| Crystal | Theory | Remark | Result |
|---|---|---|---|
| crystalline Ni on amorphous ZrO2 with 2 O/nm² between them | DFT-r2SCAN | a learned potential made the glass | workfunction of the detached gate metal 5.472 eV; ideal work of separation with unrelaxed surfaces 2.066 J m⁻² |
| film of crystalline Ta$_{3}$HfN$_{4}$ on amorphous HfO$_{2}$, interfacial oxygen 4.5 nm⁻² | DFT-r2SCAN | a learned potential made the glass | workfunction of the detached gate metal 5.776 eV |
| film of BePd on amorphous ZrO$_{2}$ | DFT-r2SCAN | a learned potential made the glass | workfunction of the detached gate metal 4.240 eV; ideal work of separation with unrelaxed surfaces 2.243 J m⁻² |
| film of crystalline Ti$_{3}$AlN$_{4}$ on amorphous HfSiO$_{4}$, interfacial oxygen 4.5 nm⁻² | DFT-r2SCAN | a learned potential made the glass | workfunction of the detached gate metal 5.662 eV |
| film of BaZr on amorphous HfO$_{2}$ | DFT-r2SCAN | a learned potential made the glass | workfunction of the detached gate metal 2.388 eV; ideal work of separation with unrelaxed surfaces 2.627 J m⁻² |
| film of Sb$_{3}$In on amorphous Al$_{2}$O$_{3}$ | DFT-r2SCAN | a learned potential made the glass | workfunction of the detached gate metal 4.173 eV; ideal work of separation with unrelaxed surfaces 0.479 J m⁻² |
| crystalline MoAlN2 on amorphous ZrO2 with 7 O/nm² between them | DFT-r2SCAN | a learned potential made the glass | workfunction of the detached gate metal 5.856 eV |
| film of Ir$_{3}$Hf on amorphous Al$_{2}$O$_{3}$ | DFT-r2SCAN | a learned potential made the glass | workfunction of the detached gate metal 4.180 eV; ideal work of separation with unrelaxed surfaces 2.303 J m⁻² |
| film of CaMo on amorphous HfO$_{2}$ | DFT-r2SCAN | a learned potential made the glass | workfunction of the detached gate metal 2.860 eV; ideal work of separation with unrelaxed surfaces 2.563 J m⁻² |
| film of crystalline Ti$_{3}$AlC$_{4}$ on amorphous Al$_{2}$O$_{3}$, interfacial oxygen 2 nm⁻² | DFT-r2SCAN | a learned potential made the glass | workfunction of the detached gate metal 4.373 eV; ideal work of separation with unrelaxed surfaces 2.868 J m⁻² |
| Ir on amorphous Al2O3 | DFT-r2SCAN | a learned potential made the glass | workfunction of the detached gate metal 5.189 eV; ideal work of separation with unrelaxed surfaces 1.412 J m⁻² |
| film of largely disordered Ir$_{3}$La on amorphous ZrO$_{2}$ | DFT-r2SCAN | a learned potential made the glass | workfunction of the detached gate metal 2.743 eV; ideal work of separation with unrelaxed surfaces 3.595 J m⁻² |
| Be on amorphous ZrO2 | DFT-r2SCAN | a learned potential made the glass | workfunction of the detached gate metal 4.082 eV; ideal work of separation with unrelaxed surfaces 2.974 J m⁻² |
| film of largely disordered Ni$_{3}$Hf on amorphous ZrO$_{2}$, interfacial oxygen 2 nm⁻² | DFT-r2SCAN | a learned potential made the glass | workfunction of the detached gate metal 4.178 eV; ideal work of separation with unrelaxed surfaces 3.959 J m⁻² |
| crystalline NbTaN2 on amorphous ZrO2 with 7 O/nm² between them | DFT-r2SCAN | a learned potential made the glass | workfunction of the detached gate metal 6.890 eV |
| crystalline Nb3HfC4 on amorphous HfO2 with 4.5 O/nm² between them | DFT-r2SCAN | a learned potential made the glass | workfunction of the detached gate metal 5.092 eV |
| film of largely disordered Y$_{3}$Nb on amorphous ZrO$_{2}$, interfacial oxygen 4.5 nm⁻² | DFT-r2SCAN | a learned potential made the glass | workfunction of the detached gate metal 3.165 eV |
| film of crystalline Y on amorphous HfO$_{2}$ | DFT-r2SCAN | a learned potential made the glass | workfunction of the detached gate metal 3.195 eV; ideal work of separation with unrelaxed surfaces 4.195 J m⁻² |
| film of Sn$_{3}$Cr on amorphous Al$_{2}$O$_{3}$ | DFT-r2SCAN | a learned potential made the glass | workfunction of the detached gate metal 4.227 eV; ideal work of separation with unrelaxed surfaces 0.431 J m⁻² |
| crystalline RuTi on amorphous HfSiO4 | DFT-r2SCAN | a learned potential made the glass | workfunction of the detached gate metal 3.823 eV; ideal work of separation with unrelaxed surfaces 3.652 J m⁻² |
| largely disordered La3Os on amorphous HfSiO4 | DFT-r2SCAN | a learned potential made the glass | workfunction of the detached gate metal 2.640 eV; ideal work of separation with unrelaxed surfaces 3.121 J m⁻² |
| film of crystalline TaZrN$_{2}$ on amorphous HfO$_{2}$ | DFT-r2SCAN | a learned potential made the glass | workfunction of the detached gate metal 4.211 eV; ideal work of separation with unrelaxed surfaces 1.180 J m⁻² |
| film of crystalline WAlC$_{2}$ on amorphous ZrO$_{2}$, interfacial oxygen 2 nm⁻² | DFT-r2SCAN | a learned potential made the glass | workfunction of the detached gate metal 5.014 eV; ideal work of separation with unrelaxed surfaces 3.504 J m⁻² |
| film of Ni$_{3}$Al on amorphous ZrO$_{2}$ | DFT-r2SCAN | a learned potential made the glass | workfunction of the detached gate metal 4.295 eV; ideal work of separation with unrelaxed surfaces 2.069 J m⁻² |